* Si(100)-(2×1), with one H on each dimer atom, adsorbed product of the step Si-H* + Cu(acac)2 → Si-Cu(acac)* + Hacac, coverage 0.85 per nm²: r2SCAN on r2SCAN+rVV10 geometries (remark: the product may have lower forms) adsorbate-induced vacuum level shift relative to the adsorbate-free surface -0.43 eV
* chlorine substituting for oxygen in amorphous indium gallium zinc oxide (In:Ga:Zn = 1:4:1), at an O site originally bonded to Ga at 1.85 Å, Ga at 1.90 Å, Ga at 2.13 Å, Zn at 2.20 Å: DFT-HSE06 (remark: a learned potential made the glass; not checked against measurements; one site in one model) O vacancy filling energy relative to ½Cl2 (q = 0 empty, q = +1 filled, EF at the CBM, negative if exothermic) -0.81 eV, O vacancy filling energy relative to ½Cl2 (q = +2 empty, q = +1 filled, EF at the CBM, negative if exothermic) -0.99 eV
* amorphous In-Ga-Zn-O (In:Ga:Zn = 2:1:3), O atom (bonded to 2 Ga and 2 Zn; 2.51 Å from the defect) at an O vacancy holding one H (charge -1; as H on metal; the missing O was bonded to 1 In, 1 Ga and 1 Zn; nearest metals Zn at 1.7 Å, Ga at 1.7 Å, In at 2.3 Å, In at 2.8 Å and Zn at 3.2 Å): HSE06 on r2SCAN geometries (remark: such values missed their lab check; a learned potential made the glass; it may ionize in a larger cell; metals trap two of the electrons, and in HSE06 such forms are almost never as stable as charge +1) C_Q (e²qQ/h) of ¹⁷O 1.39 MHz
* ordered Hf0.5Zr0.5O2 (Pc), complex of lanthanum substituting for hafnium and magnesium substituting for hafnium, polar orthorhombic phase, Hf and Zr in alternate (001) planes, charge 0, spin 1/2, about C1 symmetry, nucleus: Hf with 8 O at 2.04 to 2.58 Å, 2.58 Å from the atom with the most spin: r2SCAN on HSE06 geometries (remark: a lower, rearranged state exists; the isotropic part lacks core polarization) Hf-177 isotropic HFCC -9.89 MHz, ¹⁷⁷Hf dipolar HFC A_dip (A∥ = A_iso + 2A_dip) -0.44 MHz
* amorphous Hf0.5Zr0.5O2 on amorphous SiO2, O atom (bonded to 3 Hf at 2.00 to 2.21 Å; 3.5 Å from the defect's centre; 4.4 Å into the amorphous Hf0.5Zr0.5O2 from the interface) at interstitial H (charge -1; 3.0 Å into the amorphous Hf0.5Zr0.5O2 from the interface) in a stack: r2SCAN ΔSCF on HSE06 geometries (remark: atoms' shifts narrowly missed their lab check; one small model of the interface) XPS binding-energy shift of O 1s from the same atom's defect-free value -0.12 eV
* P substituting for Ni at the metastable form of the coincidence interface of Si-terminated NiSi2(111) with N-terminated TiN(111), one solute atom per 0.88 nm², matched at 7:12 surface cells, rotated by 10.9°, TiN strained by -2.8% and -2.8%: DFT-PBEsol (remark: not checked against measurements; an idealized interface, with no sites tried inside the TiN; the clean interface may be only metastable) segregation energy at the most stable site, relative to a substitutional site in bulk NiSi2 (negative = favorable segregation) -2.52 eV
* gas-phase reaction MoH2Cp2 + SiH(OSiH3)3 → MoH(Si(OSiH3)3)Cp2 + H2, second reactant: a molecular model of a hydride; surface modeled: silica: PBE0-D3(BJ)//ωB97X-D3(BJ) (remark: not checked against measurements) enthalpy of activation at 298 K (singlet pathway, from separated reactants) 165.9 kJ/mol
* amorphous SiO2 with 4.1 OH per nm², band of the C-C stretch of CH bonded to two C and Hf (one mode per cell) at the reacting site before the step O-H* + (O)2Hf(C5H5)(NMe2)* → (O)3Hf(C5H5)* + HNMe2 (earlier: HfCp(NMe2)3 binds at O-H and loses NMe2 as HNMe2, then the grafted group loses NMe2 as HNMe2 to another O-H), 1.5 nm² cell: r2SCAN+rVV10 (remark: not checked against measurements; one small patch, and a learned potential made the glass) IR intensity per cell from the dynamic dipole normal to the surface 2.8 km/mol
* Si–Ge bond cleavage in SiH2(GeH3)-GeH3 (a cluster model of SiGe) by OH⁻ in aqueous solution, 6 further explicit waters, etchant at 1 mol/L, associative path: r2SCAN-D4/SMD//B3LYP-D4 (remark: this method missed its lab check) ΔGPC relative to isolated reactants (T = 25 °C) -52.8 kJ/mol
* intermediate of the gas-phase ligand exchange Cu(P(CH3)3)Cp + AlCl3 → Cu(P(CH3)3)Cl + AlCpCl2, singlet, with both the old and the new bonds: ωB97X-D3(BJ) interatomic distance R(Cu-C) for the bond cleaved during the reaction 2.24 Å, MBO of the Cu–C bond that breaks in the reaction 0.73, interatomic distance R(Al-Cl) for the bond cleaved during the reaction 2.18 Å, MBO of the Al–Cl bond that breaks in the reaction 0.83, Cu–Cl distance (bond formed in the reaction) 2.41 Å, bond order (Mayer) of the Cu–Cl bond formed on going from reactants to products 0.37
* clean p(2×2)-reconstructed Si0.5Ge0.5(100) surface with asymmetric dimers, Ti atom (in Cl3Ti; bonded to 3 Cl, and to 2 Ge and 2 Si of the surface) of reacted TiCl4 (split into Cl3Ti (on Ge and Si) and Cl (on Si)), coverage 0.82 per nm²: r2SCAN ΔSCF on r2SCAN+rVV10 geometries (remark: not checked against measurements; one random arrangement of the alloy; other products may be lower; less sure for a transition metal in a compound) Ti 2p3/2 XPS shift due to initial-state effects, relative to Ti with 4 bonded Cl neighbors in TiCl4 vapor -0.81 eV
* amorphous indium-zinc oxide (1:5 In:Zn), O atom (neighbours Zn at 1.88 Å (which has 4 O), Zn at 1.92 Å (4 O), In at 2.09 Å (5 O)), defect-free, quenched sample 1, 1 eV broadening, energy scale calibrated to ZnO's measured peak: r2SCAN with half a core hole (remark: such values missed their lab check; a learned potential made the glass) rising-edge energy at 0.25 Mb in the O K-edge absorption spectrum 530.74 eV, O K-edge absorption centroid position in the 528–548 eV window 538.66 eV, O K-edge XANES peak energy (peak 1 of 4) 533.6 eV, energy position of oxygen K-edge XANES peak 2 of 4 536.6 eV, O K-edge XAS peak energy E_peak (3rd of 4) 541.4 eV, E_peak (O K-edge XAS, peak 4 of 4) 546.3 eV